With r2SCAN ΔSCF on r2SCAN+rVV10 geometries, we obtain for a surface O atom (bonded to 3 Hf, and to W of the adsorbate; 1.4 Å below the adsorbate-free surface's top heavy atom) beside the adsorbed product of the step O-W(NtBu)2(NMe2)* + H2O → O-W(NtBu)2(OH)* + HNMe2 (earlier: W(NtBu)2(NMe2)2 binds at O-H and loses NMe2 as HNMe2) on hydroxylated ($\bar{1}$11) face of monoclinic-phase HfO$_2$ bearing 2.3 terminal and 2.3 bridging OH groups per square nanometer (adsorbed at a surface density of 0.76 × 10¹⁴ per cm²) (remark: its lab check passed, but had no case like this; the product may have lower forms) a BE(O 1s) relative to E$_{vac}$ of the surface prior to adsorption (single-line experimental calibration) of 535.33 eV, an E$_B$(O 1s) − E$_B$(substrate O 1s) of 0.12 eV, an initial-state contribution to the O 1s core-level shift relative to the substrate peak of 0.15 eV and a final-state term of ΔE$_B$(O 1s) relative to the substrate peak of -0.03 eV.